| crystal | space group | system | functional | computed electronic band gap [eV] |
|---|---|---|---|---|
| tetragonal Ce2Pd2Pb(1 0 0) surface | P4/mbm | 11.7 Å thick | HSE06 | 0.00 |